Computed values

With r2SCAN, we obtain for an O atom (of a hydroxyl; neighbours Zn at 2.07 Å (which has 4 O), In at 2.17 Å (6 O), In at 2.29 Å (6 O); H at 0.991 Å; 0.99 Å from the defect) at interstitial H (charge -1; as a hydroxyl; nearest metals In at 2.5 Å, In at 2.5 Å, In at 2.8 Å, Zn at 2.8 Å and In at 3.0 Å) in amorphous InGaZnO4 (cooled at 270 K/ps) (remark: such values missed their lab check; a learned potential made the glass; metals trap two of the electrons, and in HSE06 such forms are almost never as stable as charge +1) an oxygen-17 quadrupolar coupling C_Q of -5.46 MHz and a quadrupole asymmetry parameter η of 0.27.